DFT results

| crystal | system | method | remark | ΔBE(Co 2p3/2) vs. the substrate peak [eV] |
|---|---|---|---|---|
| Co(0001) (clean surface) | surface Co atom (bonded to 9 Co, and to C of the adsorbate; level with the adsorbate-free surface's top heavy atom; one of 3 alike) beside the adsorbed product of the step SiMe3* → SiMe2* + Me* (earlier: SiMe3(NMe2) dissociates at its bond to NMe2), adsorbate coverage of 1.19 per nm² | RPBE ΔSCF on r²SCAN+rVV10 geometries | its lab check passed, but had no case like this; the product may have lower forms; about the mean of a spin-split line | -0.14 |
| uncovered (111) face of CoSi2 with a terminal silicon–cobalt–silicon trilayer | surface Co atom (bonded to 7 Si, and to Cl of the adsorbate; 0.5 Å below the adsorbate-free surface's top heavy atom) beside reacted SiMe2Cl2 (split into C2H6ClSi (on Co) and Cl (on Co and Si)), adsorbate coverage of 0.91 per nm² | RPBE ΔSCF on r²SCAN+rVV10 geometries | its lab check passed, but had no case like this; other products may be lower | -0.28 |